TbPO4 [P21/c] was studied in r²SCAN+rVV10, where its theoretical density equals 6.23 g/cm3 and its decomposition energy (negative if stable) equals 21 meV per atom.
Within r2SCAN, tetragonal ordered Mg0.75Zn0.25O [#139] is found to have a theoretical density of 4.47 g/cm3, a decomposition energy (negative if stable) of 22 meV per atom and a cohesive energy of 4.86 eV atom⁻¹.
orthorhombic Bi2Se2S [#62] was studied in r²SCAN+rVV10, where its theoretical density equals 7.33 g/cm3, its decomposition energy (negative if stable) equals 13 meV per atom and its cohesive energy equals 3.15 eV atom⁻¹.
Within r²SCAN+rVV10, orthorhombic ZrGe2Te4 [#65] is found to have a theoretical density of 6.07 g/cm3, a decomposition energy (negative if stable) of 76 meV per atom and a cohesive energy of 3.88 eV atom⁻¹.
Within r2SCAN, orthorhombic Sm3InS6 [#58] is found to have a theoretical density of 5.63 g/cm3.
orthorhombic GdPSe [#62] was studied in r2SCAN, where its theoretical density equals 6.76 g/cm3, its decomposition energy (negative if stable) equals 36 meV per atom, its cohesive energy equals 4.91 eV atom⁻¹ and its Fermi-level density of states equals 0.01 per eV per atom.
Within r2SCAN, Mn5Ge4O18 [C2/m] is found to have a theoretical density of 4.44 g/cm3, a decomposition energy (negative if stable) of 48 meV per atom and a cohesive energy of 4.94 eV atom⁻¹.
Sr4AgTe5 [I4/m] was studied in r2SCAN, where its theoretical density equals 5.11 g/cm3, its decomposition energy (negative if stable) equals 132 meV per atom, its cohesive energy equals 3.66 eV atom⁻¹ and its Fermi-level density of states equals 0.73 per eV per atom.
triclinic MnAl7F24 [#2] was studied in r²SCAN0, where its theoretical density equals 3.35 g/cm3 and its decomposition energy (negative if stable) equals 13 meV per atom.
orthorhombic CuMgZn8S9Cl [#26] was studied in r²SCAN+rVV10, where its theoretical density equals 3.94 g/cm3 and its cohesive energy equals 3.41 eV atom⁻¹.
Within r2SCAN, rhombohedral Cu3Ti3O8 [#166] is found to have a theoretical density of 4.48 g/cm3, a decomposition energy (negative if stable) of 152 meV per atom, a cohesive energy of 5.67 eV atom⁻¹ and a Fermi-level density of states of 0.18 per eV per atom.
Within r²SCAN+rVV10, tetragonal W3Ga2Si4 [#139] is found to have a theoretical density of 10.63 g/cm3, a decomposition energy (negative if stable) of 71 meV per atom, a cohesive energy of 5.79 eV atom⁻¹ and a Fermi-level density of states of 0.45 per eV per atom.
Within r2SCAN, FePd2 [P-3m1] is found to have a theoretical density of 10.47 g/cm3, a decomposition energy (negative if stable) of 52 meV per atom, a cohesive energy of 4.40 eV atom⁻¹ and a Fermi-level density of states of 0.64 per eV per atom.
Within r2SCAN, RbBaHf6N9 [C2] is found to have a theoretical density of 9.29 g/cm3, a decomposition energy (negative if stable) of -24 meV per atom and a cohesive energy of 6.66 eV atom⁻¹.
Within r²SCAN+rVV10, hexagonal Cs3In4B4N4 [#187] is found to have a theoretical density of 4.05 g/cm3, a cohesive energy of 4.64 eV atom⁻¹ and a Fermi-level density of states of 0.481 per eV per atom.
Ta2W3Au2 [I4/mmm] was studied in PBEsol, where its theoretical density equals 18.84 g/cm3, its decomposition energy (negative if stable) equals 46 meV per atom and its Fermi-level density of states equals 0.55 per eV per atom.
Within r2SCAN, cubic Sc3Co7Ni5 [#225] is found to have a theoretical density of 7.34 g/cm3, a decomposition energy (negative if stable) of 79 meV per atom, a cohesive energy of 4.76 eV atom⁻¹ and a Fermi-level density of states of 0.93 per eV per atom.
monoclinic Cu3WAsSe3 [#3] (NSP calculation) was studied in r2SCAN, where its theoretical density equals 6.49 g/cm3 and its cohesive energy equals 4.05 eV atom⁻¹.
cubic TmCu4Cd [#216] was studied in r2SCAN, where its theoretical density equals 9.97 g/cm3, its decomposition energy (negative if stable) equals -72 meV per atom and its Fermi-level density of states equals 0.44 per eV per atom.
Ru3PdAl4 [Pmmm] was studied in r2SCAN, where its theoretical density equals 8.01 g/cm3, its decomposition energy (negative if stable) equals 5 meV per atom, its cohesive energy equals 5.50 eV atom⁻¹ and its Fermi-level density of states equals 0.44 per eV per atom.
Within r2SCAN, hexagonal NiAu2Tl3Bi3 [#189] is found to have a theoretical density of 12.41 g/cm3, a decomposition energy (negative if stable) of 53 meV per atom, a cohesive energy of 2.72 eV atom⁻¹ and a Fermi-level density of states of 0.26 per eV per atom.
Within PBEsol, pyrochlore yttrium dititanate is found to have a theoretical density of 5.05 g/cm3 and a decomposition energy (negative if stable) of 17 meV per atom. In the lab, Y2Ti2O7 (Fd-3m) shows a density of 5.03 g/cm³ (pyrochlore, directly measured density).
La5Mg [P4/mmm] was studied in r2SCAN, where its theoretical density equals 5.47 g/cm3, its decomposition energy (negative if stable) equals 0 meV per atom, its cohesive energy equals 3.62 eV atom⁻¹ and its Fermi-level density of states equals 1.18 per eV per atom.
hexagonal Hf3SnN2 [#194] was studied in r2SCAN, where its theoretical density equals 12.71 g/cm3, its cohesive energy equals 6.68 eV atom⁻¹ and its Fermi-level density of states equals 0.243 per eV per atom.
Within r2SCAN, hexagonal Au2Ta12N11 [#194] is found to have a theoretical density of 15.57 g/cm3, a decomposition energy (negative if stable) of 61 meV per atom, a cohesive energy of 7.35 eV atom⁻¹ and a Fermi-level density of states of 0.15 per eV per atom.
Within r2SCAN, Sr2Ca3Cr2O7 [Immm] is found to have a theoretical density of 4.38 g/cm3, a decomposition energy (negative if stable) of 66 meV per atom and a cohesive energy of 5.40 eV atom⁻¹.
Within r2SCAN, orthorhombic calcium tellurate [#60] is found to have a theoretical density of 4.63 g/cm3, a decomposition energy (negative if stable) of -49 meV per atom and a cohesive energy of 4.58 eV atom⁻¹.
trigonal LiGe6(BF4)N6F6 [#147] was studied in vdW-DF-cx, where its theoretical density equals 3.62 g/cm3 and its decomposition energy (negative if stable) equals 91 meV per atom.
Within r2SCAN, TiP-type zirconium monoarsenide is found to have a theoretical density of 6.73 g/cm3, a decomposition energy (negative if stable) of -221 meV per atom, a cohesive energy of 5.60 eV atom⁻¹ and a Fermi-level density of states of 0.34 per eV per atom.
LuHfC2 [R-3m] was studied in r2SCAN, where its theoretical density equals 11.63 g/cm3, its decomposition energy (negative if stable) equals 118 meV per atom, its cohesive energy equals 7.16 eV atom⁻¹ and its Fermi-level density of states equals 0.43 per eV per atom.
Within r2SCAN, RbHf7N8 [R-3m] is found to have a theoretical density of 11.89 g/cm3, a decomposition energy (negative if stable) of 28 meV per atom, a cohesive energy of 6.98 eV atom⁻¹ and a Fermi-level density of states of 0.21 per eV per atom.
Within r²SCAN+rVV10, tetragonal AgAuIn2Te4 [#121] is found to have a theoretical density of 6.54 g/cm3, a decomposition energy (negative if stable) of 29 meV per atom, a cohesive energy of 3.04 eV atom⁻¹ and a Fermi-level density of states of 0.00 per eV per atom.